Simulation summary

At the a mean-field microkinetic model on rev-vdW-DF2 (worse than guessing on published processes) level, the thermal ALD cycle MoOCl4 / purge / H2 / purge for Mo on Mo(111) (doses: 10 Pa for 2 s then 100 Pa for 10 s, with 5 s purges) (remark: this model missed its lab check; no growth of Mo; that may be false, as this functional puts deposition too far uphill) shows a net Mo deposition per ALD cycle at 100 °C of 0.00 atoms/nm².